Formula  Symmetry  Case  Method  Remark  Result
Si(111), with one H on each top Si atom  -  etch step (*Si)3Si• + F2(g) → (*Si)3SiF + F(g) (the dangling bond taking F from F2), 1.15 nm² cell  r²SCAN+rVV10  this method missed its lab check on barriers; no saddle was found; other bonds change too; semilocal DFT tends to lower or remove radicals' barriers  overall barrier height (greatest energy of any state above any preceding one, desorption steps included) 3.27 eV
amorphous SiO2 with 4.1 F per nm²  -  inhibitor layer of aniline (bound by aniline + F* → C6H6N* + HF), 1.45 nm² cell  HSE06-D3(BJ)//r²SCAN+rVV10  r2SCAN+rVV10 missed its lab check on layers' densities and losses; one patch of a glass that a learned potential made; the full layer is unfavourable at 200 °C and 100 Pa; the slab has a lower form; this layer may not form  stepwise reaction energy per added molecule for a coverage increase from 2.8 to 3.4 molecules/nm² 0.32 eV; stepwise reaction energy per added molecule for a coverage increase from 3.4 to 4.1 molecules/nm² 1.02 eV
NH$_{4}$⁺ = NH$_{3}$ + H⁺ in aqueous solution  -  -  LC-ωPBE-D3(BJ)/SMD//B3LYP-D4 with no outer waters and a literature proton hydration energy  the same calculation in ωB97M-V/SMD missed its lab check; the method's mean absolute error on like measurements is 3.8 log units  ionisation constant pKa at 25 °C 9.1
Ce-alloyed polar Pca2₁ HfO$_{2}$ with Ce on 6.25% of cation sites  -  (001) film at -3% biaxial strain, one quasi-random Hf30Ce2O64 cell, uniform polarization reversal with oxygen crossing the cation planes, through Pbcm  r2SCAN  not checked against measurements  ferroelectric switching barrier 128.6 meV per formula unit; end-point energy difference of the switching path (final minus initial) at fixed dopant arrangement -0.1 meV per formula unit; c-axis spontaneous polarization, half the polarization change on switching 68.9 μC/cm²
indium gallium zinc oxide  P2/m  $\mathrm{Hg_{Ga}}$ defect, Ga and Zn ordered in rows, charge 0, spin 1/2, about Cs symmetry, nucleus: O with 1 Ga at 1.85 Å, 2 Zn at 1.95 to 2.18 Å and 1 Hg at 2.21 Å, 2.88 Å from the atom with the most spin, mean of 2 alike  DD-PBE0 on HSE06 geometries  -  ¹⁷O isotropic hyperfine coupling constant -17.2 MHz; ¹⁷O axial hyperfine parameter b with A∥ = a + 2b -17.5 MHz; e²qQ/h for ¹⁷O 4.15 MHz; Voronoi spin population of the atom 0.099 electrons
rock-salt MgO supercell with 4 of its 16 Mg atoms replaced by Ca  -  one quasi-random cell, stress-free, space group P1, pseudocubic axes a ≤ b ≤ c  PBEsol  not checked against measurements  length of lattice vector a 4.361 angstrom; b-axis length 4.361 angstrom; cell parameter along the c axis 4.395 angstrom; formula unit volume V$_{fu}$ 20.89 Å³; max(abs(α − 90°), abs(β − 90°), abs(γ − 90°)) 0.2 deg
NH$_{3}$ precursor or reactant on an unpassivated monoclinic HfO$_{2}$(001) surface  -  coverage 0.95 per nm², intact  HSE06-D3//r²SCAN+rVV10  the surface is metastable, as it has a lower form  ΔE$_{ads}$ (negative means binding) -1.58 eV
NH$_{2}$/NH-terminated β-Si$_{3}$N$_{4}$(0001) (6.0 and 6.0 nm⁻², respectively)  -  etch step (*N)2Si(OH)2 + H2O(g) → (*N)Si(OH)3 + *NH (H2O breaking the Si-N back bond; once the site has reacted with 1 H2O; the site also has a dative bond to *NH2), 1.50 nm² cell  HSE06-D3(BJ)//r²SCAN+rVV10  not checked against measurements  adsorption energy of the reactant in the initial state, negative when bound -0.56 eV
Zn in place of one Ni atom 3.8 Å below the Si-terminated NiSi2(111) surface  -  -  RPBE on rescaled rev-vdW-DF2 geometries  the same calculation in rev-vdW-DF2 missed its lab check on pure metals  Zn-for-Ni substitutional energy E$_{subst}$ (reference states: pure solid Zn, pure ferromagnetic solid Ni) 2.93 eV
clean W(110) compared with amorphous SiO$_{2}$ with an OH density of 4.1 nm⁻²  -  initial uptake of tetrakis(dimethylamido)zirconium after the inhibitor aniline (100 Pa; a full layer wherever it stays), precursor at 10 Pa  transition-state theory on r²SCAN+rVV10 (no better than guessing on published processes)  this method missed its lab check on sticking probabilities; first steps on ideal surfaces, not a film's selectivity; one patch of a glass that a learned potential made; the slab has a lower form; this approach missed its lab check on selectivity; uptake on SiO2 may be too high; uptake on W(110) is rough  log10 of the relative uptake rate on W(110) versus SiO$_{2}$ at 150 °C -3.9; log10 of the relative uptake rate on W(110) versus SiO$_{2}$ at 250 °C -5.3; log10 of the relative uptake rate on W(110) versus SiO$_{2}$ at 350 °C -6.2
the gas-phase dissociation ZnCl2(C2H4)⁻ → ZnCl(C2H4)⁻ (as loosely held pieces) + Cl  -  -  ωB97M-V//ωB97X-D3(BJ)  not checked against measurements  D(0 K) 3.68 eV
Cu  Fm-3m  Ru-P pair (Ru on Cu's site and P on Cu's site), 108-site supercell, 2.33 Å apart, on lattice sites 2.53 Å apart, sharing 4 host neighbours  PBEsol on rescaled r²SCAN geometries  the same calculation in r2SCAN missed its lab check on indium's pairs in Cu and Ag  binding energy E$_{b}$ (positive values indicate an attractive interaction) 0.374 eV
gas-phase DEA reaction SnH$_{2}$ + e⁻ → SnH⁻ + H  -  -  ωB97M-V//ωB97X-D3(BJ)  not checked against measurements  thermochemical threshold at 0 K 1.50 eV
the product complex of the gas-phase ligand exchange WOCl4 + AlI3 → WOCl3I + AlClI2  -  singlet  r²SCAN-D4//ωB97X-D3(BJ)  not checked against measurements  298 K enthalpy referenced to the isolated reactants -75.4 kJ/mol
Mo(110) (clean surface)  -  Si atom (in H6NSi3; bonded to 2 H and N, and to 2 Mo of the surface; one of 3 alike) of reacted trisilylamine (split into H7NSi3 (on Mo) and 2 × H (on Mo)), coverage 0.89 per nm²  RPBE ΔSCF on r²SCAN+rVV10 geometries  not checked against measurements; other products may be lower  vacuum-referenced Si 2p3/2 BE shift (adsorbate-free substrate's work function added) from the gas-phase SiH$_{3}$(NSi$_{2}$H$_{6}$) value for Si with bonds to 3 H and N -2.54 eV
the aqueous cleavage of the Si-N bond of Si(NH2)3-NHSiH3 (a cluster model of silicon nitride) by H3PO4  -  3 further explicit waters, etchant at 1 mol/L, associative path  DLPNO-CCSD(T)/CBS//B3LYP-D4 plus ωB97M-V/SMD solvation  this method missed its lab check; the change with temperature is unreliable; probably overstates the barrier, as another protonated group would leave first; ωB97M-V's Si-N barriers are far below those from measured etch rates  log₁₀(k$_{TST}$/s⁻¹) per bond (80 °C, [etchant] = 1 M) 3.4; log₁₀(k$_{TST}$/s⁻¹) per bond (160 °C, [etchant] = 1 M) 5.0